First-principles data

crystal & case & method & remark & quadrupole coupling eQVzz/h of ⁷⁵As [MHz] & field-gradient asymmetry η \\
\hline
zinc-blende gallium arsenide & pair made of a selenium substitutional on arsenic and the gallium vacancy, charge -1, spin 1/2, about Cs symmetry, nucleus: As with 4 Ga at 2.45 to 2.47 Å, 4.15 Å from the atom with the most spin, mean of 2 alike & HSE06 & probably depends on the cell's size; rough, as it's sensitive to the k-mesh & -5.82 & 0.85 \\